{"formula": "ZrBiO3F", "sg": "P-1", "xc": "r2SCAN+rVV10", "volume per atom [Å^3/atom]": 15}
{"formula": "As2S3", "sg": "P-1", "measured": "As2S3 (orpiment, P21/c): formation enthalpy -22.156 kcal/mol (298 K)", "xc": "HSE06+D3", "formation enthalpy [eV per atom]": -0.1}
{"formula": "GaSc2Te", "sg": "Cmcm", "xc": "DFT-r2SCAN", "volume per atom [Å^3/atom]": 23}
{"formula": "In3Sr7N2", "sg": "Cmmm", "case": "(100) surface plane", "xc": "DFT-r2SCAN", "WF [eV]": 2.8}
{"formula": "Ni7Si3", "sg": "C2/m", "xc": "r2SCAN+rVV10", "formation enthalpy [eV per atom]": -0.5}
{"formula": "Ta2ZrC3", "sg": "C2/m", "case": "neutral vacant C site, C-rich", "xc": "DFT-r2SCAN", "E_f [eV]": 0.8}
{"formula": "Ru15HgC64O64", "sg": "C2/m", "xc": "r2SCAN+rVV10", "formation enthalpy [eV per atom]": -0.7}
{"formula": "layered perovskite IrSr2O4", "case": "element: Ir", "xc": "r2SCAN, initial state alone", "average iridium 4f7/2 XPS binding energy (initial-state estimate) [eV]": 61.18, "maximum Ir 4f7/2 BE difference between sites (initial-state estimate) [eV]": 0.00}